First-principles data

With r2SCAN+rVV10, we obtain for Pnma PtSi(101) on P63/mcm Zr5Al3C(0001) a W$_{sep}$ of 3.52 J m-2, a minimum interfacial distance of 2.42 angstrom and a contact potential of 0.84 eV.
With r2SCAN+rVV10, we obtain for In(101) on V-ended SrVO3(001) (cubic perovskite structure) a W$_{sep}$ of 0.85 J m-2, a metal–substrate work of adhesion W$_a$ (not exceeding 2σ_metal) of 0.85 J m-2, a wetting angle of 49 degrees and an interfacial spacing d of 2.49 angstrom.
Calculations on the R-3m RbNdO$_2$ (10-14)/F-43m CdTe (110) interface with r2SCAN+rVV10 yield a W$_{sep}$ of 0.41 J m-2, a minimum interfacial distance of 2.13 angstrom and an interfacial dipole shift of -1.64 eV.
With r2SCAN+rVV10, we obtain for the Fm-3m NdSb (100)/P4/mmm TiAl (110) interface a W$_{sep}$ of 1.53 J m-2, a minimum interfacial distance of 2.74 angstrom and a contact potential of -0.23 eV.
Calculations on the F-43m CdTe (100)/R-3m AgScO$_2$ (01-12) interface with r2SCAN+rVV10 yield a W$_{sep}$ of 0.64 J m-2, a minimum interfacial distance of 2.26 angstrom and an interfacial dipole shift of 0.63 eV.
Calculations on the I-42d ZnSiAs$_2$ (110)/P-3m1 CaI$_2$ (0001) interface with r2SCAN+rVV10 yield a W$_{sep}$ of 0.19 J m-2, a minimum interfacial distance of 3.77 angstrom and an interfacial dipole shift of 0.18 eV.
Calculations on Fm-3m Co(100) on P4/nmm WO3(001) with r2SCAN+rVV10 (remark: this method failed a lab check: work of separation) yield a W$_{sep}$ of 1.13 J m-2.
Calculations on Os (0001) in contact with matlockite-structured LaOCl (001) with r2SCAN+rVV10 (remark: this method failed a lab check: a work of adhesion's change between two substrates) yield a W$_{sep}$ of 0.61 J m-2, a metal–substrate work of adhesion W$_a$ (not exceeding 2σ_metal) of 0.61 J m-2 and a wetting angle of 146 degrees.